Calculations on YTiO3F (C2/m) with DFT (r2SCAN) yield a B_0 of 93 GPa. With DFT (r2SCAN), we obtain for Ag2CdO4 (I41/a) a B_0 of 123 GPa. Calculations on Ca2Ir2Si2C (C2/m) with DFT (r2SCAN) yield a B_0 of 112 GPa. Calculations on Ca2VIr3 (P63/mmc) with DFT (r2SCAN) yield a B_0 of 159 GPa.